Calculated properties

compound; method; band offset VBM(BAs) − VBM(BaTiO3) [eV]; band offset CBM(BAs) − CBM(BaTiO3) [eV]
cubic BAs(110)/orthorhombic BaTiO3(010) heterojunction; r2SCAN+rVV10 with HSE06 band edges; 3.15; 1.38